First-principles data

According to r2SCAN, Zr4CN3 (space group P-1) has a lattice parameter along the a axis of 3.270 Å, a cell parameter along the b axis of 7.300 Å and a c-axis lattice parameter of 8.634 Å.

According to PET-OMAD-S+D3(BJ) (machine-learned potential), WMoSSe3 (space group Pm) has a formation energy from the elements of -0.74 eV/atom.

At the HISS level, Fe8Si(1 0 1) surface (space group #139) (t_film = 12.5 Å) shows a near-Fermi-level density of states (DOS, window half-width ≈ 0.2 eV) of 0.279 states/eV per atom, a spin polarization near the Fermi level of -24.48 % and a highest spin moment of any atom of 3.189 μB.

According to mBEEF, BaAg2GaSn (space group #129) has a near-Fermi-level density of states (DOS, window half-width ≈ 0.4 eV) of 0.450 states/eV per atom.

At the PBEsol level, the (010) surface of Y2CuAl3 (space group Cm) (8.9 Å film) shows a work function of 3.91 eV.

At the DD-r2SCANH level, a substitutional sulfur impurity at the oxygen site (SO) in calcium wolframate (space group #15) (1/16 substitution) shows a calculated largest gap near EF of 5.031 eV and a calculated energy separation between the highest filled and lowest empty states of 5.031 eV.

According to r2SCAN, a substitutional strontium impurity at the calcium site (SrCa) in ordered Ba0.75Ca0.25 (space group #12) (1/8 substitution) has a near-Fermi-level density of states (DOS, window half-width ≈ 0.4 eV) of 1.732 states/eV per atom.

According to HISS+SOC, CuBiSF2(1 1 0) surface (space group #63) (t_film = 14.7 Å) has an electron affinity (EA) of 3.44 eV.

According to r2SCAN+SOC, a neutral selenium antisite on the copper site (SeCu) in Cu2SiSe3 (space group #44) (30-atom simulation cell, with respect to the elemental phases) (remark: doubtful: it includes the strain energy of another functional's geometry) has a formation energy E_f of 2.09 eV.

At the r2SCAN level, MgLa2Y(1 0 0) surface (space group #119) (t_film = 9.9 Å) (remark: doubtful) shows an average nearest-neighbor distance ⟨dNN⟩ of 3.404 Å and a min. internuclear distance of 3.300 Å.

At the PBEsol level, Cd2HgTe3(0 1 0) surface (space group #36) (t_film = 11.9 Å) shows an electron affinity (EA) of 4.19 eV.

In the lab, YVO4 (I41/amd) shows a band gap of 3.5 eV. At the DD-PBE0 level, wakefieldite (yttrium vanadate) shows a calculated largest gap near EF of 5.239 eV and a calculated energy separation between the highest filled and lowest empty states of 5.239 eV.